First-principles data

r²SCAN+rVV10 predicts that the band of the rock of NH2 bonded to two Si (one mode per cell) at the reacting site after the step N-MoF5* + NH3 → N-MoF4(NH2)* + HF (earlier: MoF6 binds at N-H and loses F as HF; one surface proton had also moved) on β-Si₃N₄(0001) covered with NH₂ (6.0 nm⁻²) and NH (6.0 nm⁻²) (cell covering 1.5 square nanometres) (remark: the product may have lower forms; less sure, as it couples to atoms that were held) has a share of the assigned vibration in the band of 79 %.
r²SCAN+rVV10 gives the band of the skeletal bend at N bonded to two C and two Ru (mixed with the Ru-C stretch of CH2 bonded to N and Ru; one mode per cell) at the reacting site after the step NMe2* → MeN=CH2* + H* (earlier: NMe2 is adsorbed alone) on clean Ru(0001) (cell covering 1.0 square nanometres) (remark: the product may have lower forms) a share of the assigned vibration in the band of 45 %.
r²SCAN+rVV10 predicts that the band of the skeletal bend at CH bonded to two C and Ru (mixed with the antisymmetric Ru-C stretch of CH bonded to two C and Ru; the lower in wavenumber of 2 such; 2 modes per cell) at the reacting site before the step O-Ru(C5H5)* + H2O → O-Ru(OH)* + CpH (earlier: RuCp2 binds at O-H and loses Cp as CpH) on OH-terminated α-cristobalite SiO₂(101) with 4.9 single Si-OH groups per nm² (cell covering 1.6 square nanometres) has a share of the assigned vibration in the band of 59 %.
r²SCAN+rVV10 gives the band of the rock of CH3 bonded to Si (mixed with the antisymmetric Si-C stretch of CH3 bonded to Si; the lower in wavenumber of 2 such; 2 modes per cell) at the reacting site after the step O-H* + SiMe3(NMe2) → O-SiMe3* + HNMe2 on hydroxylated (-111) face of monoclinic-phase HfO₂ with singly coordinated OH at 2.3 nm⁻² and bridging OH at 2.3 nm⁻² (cell covering 1.3 square nanometres) (remark: the product may have lower forms) a share of the assigned vibration in the band of 61 %.